Simulation summary

CoRuAl2 [Fm-3m] by WC (remark: doubtful) => average DOS within approximately ±0.4 eV of the Fermi level 0.509 states/eV per atom
BaSi2, (11-20) film, about 10 Å thick, with Y for the outermost Ba by DFT-PBE => work function 4.3 eV
Mo2N [P63/mmc, hexagonal], (10-10) surface, 5.0 Å film by DFT-PBE => work function 4.6 eV; vs experiment: Mo2N (phase not stated): work function = 5.33 eV
ZrTiO4, slab cut parallel to the (100) plane, about 8 Å thick by PBE+U => ionization energy 6.6 eV
VSnSe4 [P2/m, monoclinic] by vdW-DF-cx => total magnetic moment per atom 0.1 Bohr magnetons per atom
ScInSi2O7 [C2, monoclinic], Zn-for-In substitution, 1 in 4 by DFT (r2SCAN) => a 6.551 Å, b 8.559 Å, lattice parameter c 4.709 Å, average bond length at the dopant site (6 nearest neighbors) 2.157 Å, volume change per atom -0.641 %
MgTaN2 [P4/mmm, tetragonal], (110) surface, 4.4 Å film by DFT-PBEsol => work function 2.5 eV
K2NbSbO6 [Fm-3m, cubic], Sn-for-Nb substitution, 1 in 4 by DFT-PBE => a 8.071 Å, average bond length at the dopant site (6 nearest neighbors) 2.069 Å, volume change per atom 1.191 %